| Formula | Case | Method | Remark | Lower limit of the common logarithm of the W(110)-to-SiO₂ uptake-rate ratio at 150 °C | Lower limit of the common logarithm of the W(110)-to-SiO₂ uptake-rate ratio at 250 °C | Lower limit of the common logarithm of the W(110)-to-SiO₂ uptake-rate ratio at 350 °C | Upper bound of log_10(r_W(110)/r_SiO₂), r = uptake rate, at 150 °C | Upper bound of log_10(r_W(110)/r_SiO₂), r = uptake rate, at 250 °C | Upper bound of log_10(r_W(110)/r_SiO₂), r = uptake rate, at 350 °C |
|---|---|---|---|---|---|---|---|---|---|
| clean W(110) surface versus an a-SiO₂ surface with 4.1 OH groups per nm² | initial uptake of HfCl4 after the inhibitor p-toluidine (100 Pa; a full layer wherever it stays), precursor pressure at the surface 10 Pa | transition-state theory on r²SCAN+rVV10 (no better than guessing on published processes) | this method missed its lab check on sticking probabilities; first steps on ideal surfaces, not a film's selectivity; one patch of a glass that a learned potential made; the limits are for a further step that takes 1 s or no time; the slab has a lower form; this approach missed its lab check on selectivity | -9.4 | -10.3 | -9.4 | 0.0 | -3.9 | -4.0 |